Within PBEsol on HSE06 geometries, Y_La in hexagonal La2O3 (charge -1, spin 1/2, about Cs symmetry, nucleus: La with 7 O at 2.32 to 2.75 Å, 3.87 Å from the atom with the most spin) (remark: hardly checked against measurements for such a metal; the defect's images may have set the spin's place; the orbital term is left out, and may be large; the isotropic part lacks core polarization) is found to have a ¹³⁹La isotropic hyperfine coupling constant of 13.3 MHz and a lanthanum-139 axial hyperfine parameter b (with A∥ = a + 2b) of 0.37 MHz.